Simulation summary

Within DFT-r2SCAN, Ge_db + O (site back-bonded to three Ge) near the interface of a GeO2 film on a Ge(001) substrate (Ge side of interface 2, d = 1.4 Å) (remark: one site in one model; the site was built around H, so may be tight; a lower structure may be missing; the passivant also bonds to other atoms; not checked against measurements) is found to have a passivation reaction energy (negative if exothermic) exchanging atoms with O2 molecules (Fermi level at mid-gap of Ge) of -2.11 eV and a passivation reaction energy (negative if exothermic) from H2O, releasing H2 (Fermi level at mid-gap of Ge) of 0.37 eV.